Simulation summary

Calculations on W2Re (space group Fmmm) with GGA-PBEsol yield a unit cell dimension a of 3.126 Å, a unit cell dimension b of 4.439 Å, a c lattice constant of 13.28 Å, a ρ_calc of 19.96 g/cm3, a mean nearest-neighbor separation of 2.699 Å and a minimum interatomic distance of 2.699 Å. Calculations on a B atom occupying a C lattice site (next to 5 Hf and 1 Ti) in Hf2TiC3 (space group I4/mmm, no. 139) (1 in every 15 substituted) with r²SCAN yield a unit cell dimension a of 3.232 Å, a c lattice constant of 13.63 Å, an average distance from the dopant site to its 6 nearest neighbors of 2.324 Å and a lattice volume change on a per-atom basis of 0.705 %.